Simulation summary

Q: What does transition-state theory on optB88-vdW//r2SCAN+rVV10 give for bis(ethylcyclopentadienyl)ruthenium adsorbed on a full inhibitor layer of butanal (bound by butanal → C4H7O* + ½ H2; 3.8 per nm²), less one molecule per cell, on bare ruthenium(0001) (1.57 nm² supercell) (remark: not checked against measurements; the inhibitors move aside, over an unknown barrier; with estimated vibrations)?
A: The k_B T² d ln k_des/dT for molecular desorption at 250 °C is 1.08 eV, the lg(k_des/s⁻¹), molecular desorption, T = 150 °C is 5.4, the lg(k_des/s⁻¹), molecular desorption, T = 250 °C is 7.9 and the lg(k_des/s⁻¹), molecular desorption, T = 350 °C is 9.5.

Task: estimate the transition-state theory on optB88-vdW//r2SCAN+rVV10 result for WCl5 adsorbed on a full inhibitor layer of aniline (bound by aniline → C6H6N* + ½ H2; 2.0 per nm²), less one molecule per cell, on bare tungsten(110) (1.48 nm² supercell) (remark: not checked against measurements; with estimated vibrations).
Answer: k_B T² d ln k_des/dT for molecular desorption at 400 °C 5.84 eV, lg(k_des/s⁻¹), molecular desorption, T = 250 °C -38.7, lg(k_des/s⁻¹), molecular desorption, T = 400 °C -26.2 and lg(k_des/s⁻¹), molecular desorption, T = 550 °C -18.2